r2SCAN+rVV10 predicts that the Ba-Bi compound Ba<sub>2</sub>Bi<sub>3</sub> (space group Immm) has a vibrational free energy F<sub>vib</sub> at T = 50 K of 9 meV/atom, a vibrational free energy F<sub>vib</sub> at T = 100 K of -3 meV/atom, a vibrational free energy F<sub>vib</sub> at T = 200 K of -43 meV/atom, a vibrational free energy F<sub>vib</sub> at T = 298 K of -95 meV/atom, a vibrational free energy F<sub>vib</sub> at T = 600 K of -300 meV/atom and a vibrational free energy F<sub>vib</sub> at T = 1000 K of -631 meV/atom.
r2SCAN gives HfFeRuGe (hafnium iron ruthenium germanide) (space group F-43m) a vibrational free energy F<sub>vib</sub> at T = 50 K of 35 meV/atom, a vibrational free energy F<sub>vib</sub> at T = 100 K of 32 meV/atom, a vibrational free energy F<sub>vib</sub> at T = 200 K of 17 meV/atom, a vibrational free energy F<sub>vib</sub> at T = 298 K of -8 meV/atom, a vibrational free energy F<sub>vib</sub> at T = 600 K of -130 meV/atom and a vibrational free energy F<sub>vib</sub> at T = 1000 K of -349 meV/atom.
r2SCAN+U gives AlWO<sub>4</sub> (aluminum tungsten oxide) (space group P2<sub>1</sub>/c) a vibrational free energy F<sub>vib</sub> at T = 50 K of 79 meV/atom, a vibrational free energy F<sub>vib</sub> at T = 100 K of 78 meV/atom, a vibrational free energy F<sub>vib</sub> at T = 200 K of 72 meV/atom, a vibrational free energy F<sub>vib</sub> at T = 298 K of 60 meV/atom, a vibrational free energy F<sub>vib</sub> at T = 600 K of -11 meV/atom and a vibrational free energy F<sub>vib</sub> at T = 1000 K of -158 meV/atom.
r2SCAN gives AgIn<sub>5</sub>O<sub>8</sub> (silver indium oxide) (space group F-43m) a vibrational free energy F<sub>vib</sub> at T = 50 K of 55 meV/atom, a vibrational free energy F<sub>vib</sub> at T = 100 K of 53 meV/atom, a vibrational free energy F<sub>vib</sub> at T = 200 K of 41 meV/atom, a vibrational free energy F<sub>vib</sub> at T = 298 K of 20 meV/atom, a vibrational free energy F<sub>vib</sub> at T = 600 K of -80 meV/atom and a vibrational free energy F<sub>vib</sub> at T = 1000 K of -270 meV/atom.
r2SCAN+rVV10 predicts that BiSb3Te6 (space group R-3m) has a vibrational free energy F<sub>vib</sub> at T = 50 K of 14 meV/atom, a vibrational free energy F<sub>vib</sub> at T = 100 K of 5 meV/atom, a vibrational free energy F<sub>vib</sub> at T = 200 K of -29 meV/atom, a vibrational free energy F<sub>vib</sub> at T = 298 K of -74 meV/atom, a vibrational free energy F<sub>vib</sub> at T = 600 K of -259 meV/atom and a vibrational free energy F<sub>vib</sub> at T = 1000 K of -564 meV/atom.
r2SCAN gives PtSrTeO<sub>6</sub> (space group P312) a vibrational free energy F<sub>vib</sub> at T = 50 K of 71 meV/atom, a vibrational free energy F<sub>vib</sub> at T = 100 K of 69 meV/atom, a vibrational free energy F<sub>vib</sub> at T = 200 K of 60 meV/atom, a vibrational free energy F<sub>vib</sub> at T = 298 K of 43 meV/atom, a vibrational free energy F<sub>vib</sub> at T = 600 K of -41 meV/atom and a vibrational free energy F<sub>vib</sub> at T = 1000 K of -208 meV/atom.
r2SCAN predicts that ScCoGe (scandium cobalt germanide) (space group Pnma) has a vibrational free energy F<sub>vib</sub> at T = 50 K of 37 meV/atom, a vibrational free energy F<sub>vib</sub> at T = 100 K of 34 meV/atom, a vibrational free energy F<sub>vib</sub> at T = 200 K of 20 meV/atom, a vibrational free energy F<sub>vib</sub> at T = 298 K of -4 meV/atom, a vibrational free energy F<sub>vib</sub> at T = 600 K of -122 meV/atom and a vibrational free energy F<sub>vib</sub> at T = 1000 K of -337 meV/atom.
r2SCAN+rVV10 predicts that Y<sub>2</sub>SiCl<sub>2</sub> (space group P-3m1) has a vibrational free energy F<sub>vib</sub> at T = 50 K of 32 meV/atom, a vibrational free energy F<sub>vib</sub> at T = 100 K of 29 meV/atom, a vibrational free energy F<sub>vib</sub> at T = 200 K of 11 meV/atom, a vibrational free energy F<sub>vib</sub> at T = 298 K of -17 meV/atom, a vibrational free energy F<sub>vib</sub> at T = 600 K of -147 meV/atom and a vibrational free energy F<sub>vib</sub> at T = 1000 K of -378 meV/atom.
r2SCAN gives perovskite ScNdO<sub>3</sub> a vibrational free energy F<sub>vib</sub> at T = 50 K of 60 meV/atom, a vibrational free energy F<sub>vib</sub> at T = 100 K of 59 meV/atom, a vibrational free energy F<sub>vib</sub> at T = 200 K of 49 meV/atom, a vibrational free energy F<sub>vib</sub> at T = 298 K of 32 meV/atom, a vibrational free energy F<sub>vib</sub> at T = 600 K of -58 meV/atom and a vibrational free energy F<sub>vib</sub> at T = 1000 K of -234 meV/atom.
r2SCAN gives SrMnSn (space group P4/nmm) a vibrational free energy F<sub>vib</sub> at T = 50 K of 21 meV/atom, a vibrational free energy F<sub>vib</sub> at T = 100 K of 15 meV/atom, a vibrational free energy F<sub>vib</sub> at T = 200 K of -10 meV/atom, a vibrational free energy F<sub>vib</sub> at T = 298 K of -47 meV/atom, a vibrational free energy F<sub>vib</sub> at T = 600 K of -205 meV/atom and a vibrational free energy F<sub>vib</sub> at T = 1000 K of -474 meV/atom.
r2SCAN predicts that Ag<sub>3</sub>SeO<sub>3</sub>F<sub>3</sub> (space group R3) has a vibrational free energy F<sub>vib</sub> at T = 50 K of 43 meV/atom, a vibrational free energy F<sub>vib</sub> at T = 100 K of 38 meV/atom, a vibrational free energy F<sub>vib</sub> at T = 200 K of 18 meV/atom, a vibrational free energy F<sub>vib</sub> at T = 298 K of -11 meV/atom, a vibrational free energy F<sub>vib</sub> at T = 600 K of -142 meV/atom and a vibrational free energy F<sub>vib</sub> at T = 1000 K of -372 meV/atom.
r2SCAN+rVV10 predicts that 4H-NbSe2 (space group P-6m2) has a vibrational free energy F<sub>vib</sub> at T = 50 K of 32 meV/atom, a vibrational free energy F<sub>vib</sub> at T = 100 K of 29 meV/atom, a vibrational free energy F<sub>vib</sub> at T = 200 K of 12 meV/atom, a vibrational free energy F<sub>vib</sub> at T = 298 K of -17 meV/atom, a vibrational free energy F<sub>vib</sub> at T = 600 K of -146 meV/atom and a vibrational free energy F<sub>vib</sub> at T = 1000 K of -376 meV/atom.
r2SCAN gives KAsF<sub>6</sub> (space group R-3) a vibrational free energy F<sub>vib</sub> at T = 50 K of 58 meV/atom, a vibrational free energy F<sub>vib</sub> at T = 100 K of 55 meV/atom, a vibrational free energy F<sub>vib</sub> at T = 200 K of 40 meV/atom, a vibrational free energy F<sub>vib</sub> at T = 298 K of 17 meV/atom, a vibrational free energy F<sub>vib</sub> at T = 600 K of -90 meV/atom and a vibrational free energy F<sub>vib</sub> at T = 1000 K of -287 meV/atom.
r2SCAN gives Mg4Se3S (space group Pm-3m) a vibrational free energy F<sub>vib</sub> at T = 50 K of 33 meV/atom, a vibrational free energy F<sub>vib</sub> at T = 100 K of 30 meV/atom, a vibrational free energy F<sub>vib</sub> at T = 200 K of 13 meV/atom, a vibrational free energy F<sub>vib</sub> at T = 298 K of -15 meV/atom, a vibrational free energy F<sub>vib</sub> at T = 600 K of -142 meV/atom and a vibrational free energy F<sub>vib</sub> at T = 1000 K of -370 meV/atom.
r2SCAN gives orthorhombic FeSi<sub>2</sub> a vibrational free energy F<sub>vib</sub> at T = 50 K of 63 meV/atom, a vibrational free energy F<sub>vib</sub> at T = 100 K of 62 meV/atom, a vibrational free energy F<sub>vib</sub> at T = 200 K of 56 meV/atom, a vibrational free energy F<sub>vib</sub> at T = 298 K of 43 meV/atom, a vibrational free energy F<sub>vib</sub> at T = 600 K of -36 meV/atom and a vibrational free energy F<sub>vib</sub> at T = 1000 K of -196 meV/atom.
r2SCAN+rVV10 predicts that OsCsH<sub>2</sub>Br<sub>8</sub> (space group P-1) has a vibrational free energy F<sub>vib</sub> at T = 50 K of 44 meV/atom, a vibrational free energy F<sub>vib</sub> at T = 100 K of 36 meV/atom, a vibrational free energy F<sub>vib</sub> at T = 200 K of 8 meV/atom, a vibrational free energy F<sub>vib</sub> at T = 298 K of -30 meV/atom, a vibrational free energy F<sub>vib</sub> at T = 600 K of -187 meV/atom and a vibrational free energy F<sub>vib</sub> at T = 1000 K of -452 meV/atom.
r2SCAN predicts that La2(CN2)3 (space group C2/m) has a vibrational free energy F<sub>vib</sub> at T = 50 K of 103 meV/atom, a vibrational free energy F<sub>vib</sub> at T = 100 K of 101 meV/atom, a vibrational free energy F<sub>vib</sub> at T = 200 K of 91 meV/atom, a vibrational free energy F<sub>vib</sub> at T = 298 K of 75 meV/atom, a vibrational free energy F<sub>vib</sub> at T = 600 K of -9 meV/atom and a vibrational free energy F<sub>vib</sub> at T = 1000 K of -169 meV/atom.
r2SCAN+rVV10 predicts that CaSrSeS (space group R3m) has a vibrational free energy F<sub>vib</sub> at T = 50 K of 29 meV/atom, a vibrational free energy F<sub>vib</sub> at T = 100 K of 26 meV/atom, a vibrational free energy F<sub>vib</sub> at T = 200 K of 7 meV/atom, a vibrational free energy F<sub>vib</sub> at T = 298 K of -24 meV/atom, a vibrational free energy F<sub>vib</sub> at T = 600 K of -159 meV/atom and a vibrational free energy F<sub>vib</sub> at T = 1000 K of -398 meV/atom.
r2SCAN+rVV10 predicts that Cu<sub>3</sub>Se<sub>2</sub>O<sub>6</sub>Br<sub>2</sub> (space group C2/m) has a vibrational free energy F<sub>vib</sub> at T = 50 K of 56 meV/atom, a vibrational free energy F<sub>vib</sub> at T = 100 K of 53 meV/atom, a vibrational free energy F<sub>vib</sub> at T = 200 K of 37 meV/atom, a vibrational free energy F<sub>vib</sub> at T = 298 K of 13 meV/atom, a vibrational free energy F<sub>vib</sub> at T = 600 K of -97 meV/atom and a vibrational free energy F<sub>vib</sub> at T = 1000 K of -299 meV/atom.
r2SCAN predicts that LaVO<sub>4</sub> (lanthanum vanadium oxide) (space group I4<sub>1</sub>/a) has a vibrational free energy F<sub>vib</sub> at T = 50 K of 68 meV/atom, a vibrational free energy F<sub>vib</sub> at T = 100 K of 66 meV/atom, a vibrational free energy F<sub>vib</sub> at T = 200 K of 56 meV/atom, a vibrational free energy F<sub>vib</sub> at T = 298 K of 38 meV/atom, a vibrational free energy F<sub>vib</sub> at T = 600 K of -53 meV/atom and a vibrational free energy F<sub>vib</sub> at T = 1000 K of -227 meV/atom.
r2SCAN predicts that LaCuO<sub>3</sub> (lanthanum copper oxide) (space group Ama2) has a vibrational free energy F<sub>vib</sub> at T = 50 K of 61 meV/atom, a vibrational free energy F<sub>vib</sub> at T = 100 K of 59 meV/atom, a vibrational free energy F<sub>vib</sub> at T = 200 K of 50 meV/atom, a vibrational free energy F<sub>vib</sub> at T = 298 K of 32 meV/atom, a vibrational free energy F<sub>vib</sub> at T = 600 K of -60 meV/atom and a vibrational free energy F<sub>vib</sub> at T = 1000 K of -237 meV/atom.
r2SCAN+rVV10 gives Sr2MgBiSb (space group Cmc21) a vibrational free energy F<sub>vib</sub> at T = 50 K of 20 meV/atom, a vibrational free energy F<sub>vib</sub> at T = 100 K of 13 meV/atom, a vibrational free energy F<sub>vib</sub> at T = 200 K of -15 meV/atom, a vibrational free energy F<sub>vib</sub> at T = 298 K of -54 meV/atom, a vibrational free energy F<sub>vib</sub> at T = 600 K of -220 meV/atom and a vibrational free energy F<sub>vib</sub> at T = 1000 K of -499 meV/atom.
r2SCAN gives Ta<sub>4</sub>Ni<sub>2</sub>C (tantalum nickel carbide) (space group Fd-3m) a vibrational free energy F<sub>vib</sub> at T = 50 K of 42 meV/atom, a vibrational free energy F<sub>vib</sub> at T = 100 K of 39 meV/atom, a vibrational free energy F<sub>vib</sub> at T = 200 K of 22 meV/atom, a vibrational free energy F<sub>vib</sub> at T = 298 K of -5 meV/atom, a vibrational free energy F<sub>vib</sub> at T = 600 K of -127 meV/atom and a vibrational free energy F<sub>vib</sub> at T = 1000 K of -347 meV/atom.
r2SCAN predicts that TiCrAs (titanium chromium arsenide) (space group P-62m) has a vibrational free energy F<sub>vib</sub> at T = 50 K of 38 meV/atom, a vibrational free energy F<sub>vib</sub> at T = 100 K of 36 meV/atom, a vibrational free energy F<sub>vib</sub> at T = 200 K of 22 meV/atom, a vibrational free energy F<sub>vib</sub> at T = 298 K of -2 meV/atom, a vibrational free energy F<sub>vib</sub> at T = 600 K of -117 meV/atom and a vibrational free energy F<sub>vib</sub> at T = 1000 K of -330 meV/atom.
r2SCAN gives the W-Ru compound WRu<sub>3</sub> (space group P-6m2) a vibrational free energy F<sub>vib</sub> at T = 50 K of 31 meV/atom, a vibrational free energy F<sub>vib</sub> at T = 100 K of 28 meV/atom, a vibrational free energy F<sub>vib</sub> at T = 200 K of 11 meV/atom, a vibrational free energy F<sub>vib</sub> at T = 298 K of -18 meV/atom, a vibrational free energy F<sub>vib</sub> at T = 600 K of -147 meV/atom and a vibrational free energy F<sub>vib</sub> at T = 1000 K of -379 meV/atom.
r2SCAN gives MgHgS2 (space group P3m1) a vibrational free energy F<sub>vib</sub> at T = 50 K of 35 meV/atom, a vibrational free energy F<sub>vib</sub> at T = 100 K of 29 meV/atom, a vibrational free energy F<sub>vib</sub> at T = 200 K of 8 meV/atom, a vibrational free energy F<sub>vib</sub> at T = 298 K of -23 meV/atom, a vibrational free energy F<sub>vib</sub> at T = 600 K of -161 meV/atom and a vibrational free energy F<sub>vib</sub> at T = 1000 K of -402 meV/atom.
r2SCAN gives NH<sub>4</sub>B<sub>3</sub>O<sub>5</sub> (space group C2/c) a vibrational free energy F<sub>vib</sub> at T = 50 K of 188 meV/atom, a vibrational free energy F<sub>vib</sub> at T = 100 K of 188 meV/atom, a vibrational free energy F<sub>vib</sub> at T = 200 K of 184 meV/atom, a vibrational free energy F<sub>vib</sub> at T = 298 K of 177 meV/atom, a vibrational free energy F<sub>vib</sub> at T = 600 K of 134 meV/atom and a vibrational free energy F<sub>vib</sub> at T = 1000 K of 38 meV/atom.
r2SCAN gives AuBaSF (space group Cmme) a vibrational free energy F<sub>vib</sub> at T = 50 K of 28 meV/atom, a vibrational free energy F<sub>vib</sub> at T = 100 K of 22 meV/atom, a vibrational free energy F<sub>vib</sub> at T = 200 K of -2 meV/atom, a vibrational free energy F<sub>vib</sub> at T = 298 K of -36 meV/atom, a vibrational free energy F<sub>vib</sub> at T = 600 K of -185 meV/atom and a vibrational free energy F<sub>vib</sub> at T = 1000 K of -442 meV/atom.
r2SCAN+rVV10 gives CuNiC<sub>4</sub>N<sub>4</sub> (space group Cmcm) a vibrational free energy F<sub>vib</sub> at T = 50 K of 104 meV/atom, a vibrational free energy F<sub>vib</sub> at T = 100 K of 102 meV/atom, a vibrational free energy F<sub>vib</sub> at T = 200 K of 91 meV/atom, a vibrational free energy F<sub>vib</sub> at T = 298 K of 74 meV/atom, a vibrational free energy F<sub>vib</sub> at T = 600 K of -13 meV/atom and a vibrational free energy F<sub>vib</sub> at T = 1000 K of -179 meV/atom.
r2SCAN+U predicts that perovskite UNaO<sub>3</sub> has a vibrational free energy F<sub>vib</sub> at T = 50 K of 50 meV/atom, a vibrational free energy F<sub>vib</sub> at T = 100 K of 48 meV/atom, a vibrational free energy F<sub>vib</sub> at T = 200 K of 35 meV/atom, a vibrational free energy F<sub>vib</sub> at T = 298 K of 13 meV/atom, a vibrational free energy F<sub>vib</sub> at T = 600 K of -92 meV/atom and a vibrational free energy F<sub>vib</sub> at T = 1000 K of -290 meV/atom.
r2SCAN+rVV10 gives Cs<sub>2</sub>ThCl<sub>6</sub> (cesium thorium chloride) (space group P-3m1) a vibrational free energy F<sub>vib</sub> at T = 50 K of 20 meV/atom, a vibrational free energy F<sub>vib</sub> at T = 100 K of 11 meV/atom, a vibrational free energy F<sub>vib</sub> at T = 200 K of -19 meV/atom, a vibrational free energy F<sub>vib</sub> at T = 298 K of -62 meV/atom, a vibrational free energy F<sub>vib</sub> at T = 600 K of -235 meV/atom and a vibrational free energy F<sub>vib</sub> at T = 1000 K of -524 meV/atom.
r2SCAN+rVV10 predicts that LiInSe<sub>2</sub> (lithium indium selenide) (space group Pna2<sub>1</sub>) has a vibrational free energy F<sub>vib</sub> at T = 50 K of 33 meV/atom, a vibrational free energy F<sub>vib</sub> at T = 100 K of 27 meV/atom, a vibrational free energy F<sub>vib</sub> at T = 200 K of 6 meV/atom, a vibrational free energy F<sub>vib</sub> at T = 298 K of -25 meV/atom, a vibrational free energy F<sub>vib</sub> at T = 600 K of -165 meV/atom and a vibrational free energy F<sub>vib</sub> at T = 1000 K of -408 meV/atom.